First-principles data

crystal & space group & method & remark & direction-averaged lattice contribution to the thermal conductivity at 300 K with every element isotopically pure [W/mK] \\
\hline
B3 zinc oxide & - & DFT (r2SCAN) & doubtful: two programs disagree under PBEsol & 60.84 \\
SnHfO4 & Pmn21 & DFT (r2SCAN) & doubtful: two programs disagree under PBEsol & 22.96 \\